First-principles data

compound  space group  case  method  theoretical largest gap near EF [eV]  theoretical energy of the lowest unoccupied state relative to the highest occupied state [eV]
Cs2NbOCl5  I4mm  Br_Cl center (site 1 of 2), 1 of 20 replaced  DFT (r2SCAN)  2.166  2.166